First-principles data

When RhZn7 (Fm-3m) is calculated with r2SCAN meta-GGA, the mean Bader charge (Rh) is -0.70 e and the mean Bader charge (Zn) is 0.10 e. We ran r2SCAN+rVV10 on Br2CsF (P4/mmm) and found that its mean Bader charge (Cs) is 0.89 e, its mean Bader charge (Br) is -0.06 e and its mean Bader charge (F) is -0.77 e. We ran r2SCAN meta-GGA on PdIrO4 (I41md) and found that its mean Bader charge (Pd) is 1.49 e, its mean Bader charge (Ir) is 1.99 e and its mean Bader charge (O) is -0.87 e. We ran r2SCAN+U on Cu2CmO4 (I41/a) and found that its mean Bader charge (Cu) is 1.17 e, its mean Bader charge (Cm) is 2.17 e and its mean Bader charge (O) is -1.13 e. We ran r2SCAN meta-GGA on Al2Pt3 (I4/mmm) and found that its mean Bader charge (Pt) is -1.49 e and its mean Bader charge (Al) is 2.24 e. We ran r2SCAN meta-GGA on In6KZn (P4/mmm) and found that its mean Bader charge (K) is 0.77 e, its mean Bader charge (Zn) is -0.21 e and its mean Bader charge (In) is -0.09 e. We ran r2SCAN meta-GGA on BaIn(BF4)F2 (P1) and found that its mean Bader charge (Ba) is 1.75 e, its mean Bader charge (In) is 0.90 e, its mean Bader charge (B) is 2.52 e and its mean Bader charge (F) is -0.86 e. We ran r2SCAN meta-GGA on Na4CePu3S8 (R-3m) and found that its mean Bader charge (Na) is 0.87 e, its mean Bader charge (Ce) is 1.87 e, its mean Bader charge (Pu) is 1.82 e and its mean Bader charge (S) is -1.35 e. We ran r2SCAN+rVV10 on RbCdPuS3 (P21/m) and found that its mean Bader charge (Rb) is 0.83 e, its mean Bader charge (Cd) is 0.80 e, its mean Bader charge (Pu) is 1.81 e and its mean Bader charge (S) is -1.15 e. When AgSe8Zr4 (R-3m) is calculated with r2SCAN+rVV10, the mean Bader charge (Ag) is 0.47 e, the mean Bader charge (Zr) is 1.98 e and the mean Bader charge (Se) is -1.05 e. We ran r2SCAN+rVV10 on C4H9N7 (P21/m) and found that its mean Bader charge (C) is 0.29 e, its mean Bader charge (H) is 0.26 e and its mean Bader charge (N) is -0.50 e. We ran r2SCAN meta-GGA on InMg3Rh2 (Cmmm) and found that its mean Bader charge (Mg) is 1.53 e, its mean Bader charge (Rh) is -1.95 e and its mean Bader charge (In) is -0.69 e. We ran r2SCAN+rVV10 on CsTl4Br5 (Immm) and found that its mean Bader charge (Cs) is 0.82 e, its mean Bader charge (Tl) is 0.67 e and its mean Bader charge (Br) is -0.70 e. We ran r2SCAN meta-GGA on Fe3IrSi4 (R3) and found that its mean Bader charge (Fe) is -0.08 e, its mean Bader charge (Ir) is -1.92 e and its mean Bader charge (Si) is 0.54 e. We ran r2SCAN meta-GGA on PdPtSr2 (P21/m) and found that its mean Bader charge (Sr) is 1.32 e, its mean Bader charge (Pd) is -1.13 e and its mean Bader charge (Pt) is -1.52 e. We ran r2SCAN+U on F7Na2NiV (Imma) and found that its mean Bader charge (Na) is 0.92 e, its mean Bader charge (Ni) is 1.50 e, its mean Bader charge (V) is 2.13 e and its mean Bader charge (F) is -0.78 e. We ran r2SCAN meta-GGA on Mn5Co6Al (Cmmm) and found that its mean Bader charge (Mn) is 0.46 e, its mean Bader charge (Co) is -0.70 e and its mean Bader charge (Al) is 1.90 e. We ran r2SCAN+rVV10 on Ag7SnTe6 (R3) and found that its mean Bader charge (Ag) is 0.15 e, its mean Bader charge (Sn) is 0.81 e and its mean Bader charge (Te) is -0.32 e. When CuMg3Pt4 (P4/mmm) is calculated with r2SCAN meta-GGA, the mean Bader charge (Mg) is 1.62 e, the mean Bader charge (Pt) is -1.28 e and the mean Bader charge (Cu) is 0.24 e. When Ga5Pd (I4/mcm) is calculated with r2SCAN meta-GGA, the mean Bader charge (Pd) is -0.89 e and the mean Bader charge (Ga) is 0.18 e. When Y2Pd2Cu3 (C2/m) is calculated with r2SCAN meta-GGA, the mean Bader charge (Y) is 1.70 e, the mean Bader charge (Pd) is -1.10 e and the mean Bader charge (Cu) is -0.40 e. When AgAu2Ca4Pd (R-3m) is calculated with r2SCAN meta-GGA, the mean Bader charge (Ca) is 1.36 e, the mean Bader charge (Pd) is -1.41 e, the mean Bader charge (Ag) is -1.00 e and the mean Bader charge (Au) is -1.52 e. When C17H13F3O2S (P-1) is calculated with r2SCAN+rVV10, the mean Bader charge (C) is 0.17 e, the mean Bader charge (H) is 0.11 e, the mean Bader charge (O) is -1.23 e, the mean Bader charge (S) is 0.24 e and the mean Bader charge (F) is -0.68 e. We ran r2SCAN+rVV10 on In2Sn2S5 (C2/m) and found that its mean Bader charge (In) is 1.36 e, its mean Bader charge (Sn) is 1.01 e and its mean Bader charge (S) is -0.95 e. When Co2NiZr8 (C2/m) is calculated with r2SCAN meta-GGA, the mean Bader charge (Zr) is 0.80 e, the mean Bader charge (Co) is -2.16 e and the mean Bader charge (Ni) is -2.01 e. We ran r2SCAN meta-GGA on Nb2VSb (P42/mmc) and found that its mean Bader charge (Nb) is 0.37 e, its mean Bader charge (V) is 0.47 e and its mean Bader charge (Sb) is -1.20 e. We ran r2SCAN meta-GGA on Au8Mg3 (C2/m) and found that its mean Bader charge (Mg) is 1.65 e and its mean Bader charge (Au) is -0.62 e. We ran r2SCAN meta-GGA on MgO12Ru3Sr4 (Im-3m) and found that its mean Bader charge (Sr) is 1.64 e, its mean Bader charge (Mg) is 1.76 e, its mean Bader charge (Ru) is 2.04 e and its mean Bader charge (O) is -1.20 e. We ran r2SCAN meta-GGA on NaO12P4Tb (P21/c) and found that its mean Bader charge (Na) is 0.91 e, its mean Bader charge (Tb) is 2.39 e, its mean Bader charge (P) is 3.88 e and its mean Bader charge (O) is -1.57 e. We ran r2SCAN+rVV10 on Cl6In3Y (P21/c) and found that its mean Bader charge (Y) is 2.17 e, its mean Bader charge (In) is 0.81 e and its mean Bader charge (Cl) is -0.76 e. When F5RhTl2 (C2/c) is calculated with r2SCAN meta-GGA, the mean Bader charge (Tl) is 0.88 e, the mean Bader charge (Rh) is 1.67 e and the mean Bader charge (F) is -0.69 e. We ran r2SCAN meta-GGA on BiLa5Pt2 (I4/mcm) and found that its mean Bader charge (La) is 1.21 e, its mean Bader charge (Pt) is -2.13 e and its mean Bader charge (Bi) is -1.78 e.